First-principles data

1. AsP3Si4Ta2V2 (I4mm, No. 107): GAM formation energy -0.52 eV per atom
2. (110)-oriented Co3Ir4Ru surface (P4/mmm, No. 123), 3.7-Å-thick slab: hybrid DFT (HSE06) magnetization M 1.29 μB/atom
3. BiOSbSr4 (Cmcm, No. 63): MS-PBEl (remark: doubtful: it includes the strain energy of another functional's geometry) formation energy -1.53 eV per atom
4. (0001)-oriented Al3Rh surface (P63/mmc, No. 194), 11.6-Å-thick slab: hybrid DFT (HSE06) calculated VBM–CBM gap 0.00 eV
5. Hf2TiSe4Te2 (Cm), sheet, 1 layer: optB88-vdW (remark: doubtful: it includes the strain energy of another functional's geometry) formation energy -1.06 eV per atom
6. AuInScZn (F-43m, No. 216): r2SCAN+SOC (remark: doubtful: it includes the strain energy of another functional's geometry) formation energy -0.52 eV per atom
7. LiNbO6Sc2 (R3, No. 146), neutral Nb-site vacancy, 40-atom supercell, referenced to the pure elements: mBEEF (remark: doubtful: it includes the strain energy of another functional's geometry) formation energy 16.11 eV
8. AgAuIn (I4mm, No. 107), neutral Ag-site vacancy, cell size N_atoms = 27: DFT (r2SCAN) mean radial displacement of the defect's first coordination shell (positive outward) -0.099 angstrom, largest host-atom relaxation distance 1.018 angstrom